hexagonal CaCu2Ge(10-10) surface (P6_3/mmc), 7.1-Å-thick slab
functional: DFT-HSE06
remark: doubtful
average DOS within approximately ±0.2 eV of the Fermi level: 0.161 states/eV per atom

monoclinic Ti8Ir2Ga(100) surface (C2/m), 11.3-Å-thick slab
functional: DFT-PBEsol
average DOS within approximately ±0.2 eV of the Fermi level: 1.276 states/eV per atom

Ta3Ru4Al (P4/mmm)
functional: r2SCAN+SOC
average DOS within approximately ±0.2 eV of the Fermi level: 0.581 states/eV per atom

tetragonal Rh4Pt5Zn(101) surface (P4/mmm), 5.4-Å-thick slab
functional: WC
average DOS within approximately ±0.2 eV of the Fermi level: 1.684 states/eV per atom

hexagonal Sc4GaAlN2(11-20) surface (P-6m2), 8.0-Å-thick slab
functional: DFT-r2SCAN
average DOS within approximately ±0.2 eV of the Fermi level: 0.606 states/eV per atom

tetragonal HfTaSi(100) surface (P4/nmm), 7.6-Å-thick slab
functional: DFT-r2SCAN
average DOS within approximately ±0.2 eV of the Fermi level: 0.974 states/eV per atom

tetragonal Ti4Pt5Zn(110) surface (P4/mmm), 7.9-Å-thick slab
functional: r2SCAN+SOC
average DOS within approximately ±0.2 eV of the Fermi level: 0.860 states/eV per atom

ScTi4Rh5 (P4/mmm), (101) surface, 11.7 Å film
functional: DFT-PBEsol
average DOS within approximately ±0.2 eV of the Fermi level: 0.860 states/eV per atom

monoclinic ZrGa2Al3(001) surface (C2/c), 15.6-Å-thick slab
functional: DFT (LDA)
average DOS within approximately ±0.2 eV of the Fermi level: 0.298 states/eV per atom

orthorhombic Cu2InSn(001) surface (Pmmn), 14.2-Å-thick slab
functional: DFT-r2SCAN
average DOS within approximately ±0.2 eV of the Fermi level: 0.360 states/eV per atom

trigonal Sc2Ni6Si(0001) surface (P-3m1), 15.9-Å-thick slab
functional: DFT-PBEsol
average DOS within approximately ±0.2 eV of the Fermi level: 0.482 states/eV per atom

monoclinic Y3Ag8(001) surface (C2/m), 10.9-Å-thick slab
functional: DFT-PBEsol
average DOS within approximately ±0.2 eV of the Fermi level: 0.527 states/eV per atom

tetragonal Pt2Pd3Cu(101) surface (P4/mmm), 10.7-Å-thick slab
functional: optB88-vdW
average DOS within approximately ±0.2 eV of the Fermi level: 1.537 states/eV per atom

monoclinic Y6C2PS3(010) surface (C2/m), 11.3-Å-thick slab
functional: r2SCAN+SOC
average DOS within approximately ±0.2 eV of the Fermi level: 0.431 states/eV per atom

Mg4GaSn, (101)-oriented slab, film thickness ~11 Å, {111}-oriented with respect to the parent cubic axes, Al in place of the outermost Mg
functional: DFT-r2SCAN
remark: doubtful
average DOS within approximately ±0.2 eV of the Fermi level: 0.355 states/eV per atom

TaNb2W3 (P4/mmm), (101) surface, 12.2 Å film
functional: vdW-DF-cx
average DOS within approximately ±0.2 eV of the Fermi level: 0.890 states/eV per atom